When Cs2TeCl4I2 [I4/mmm, #139] is calculated with optPBE-vdW (remark: doubtful: it includes the strain energy of another functional's geometry), the E_form is -1.41 eV atom⁻¹.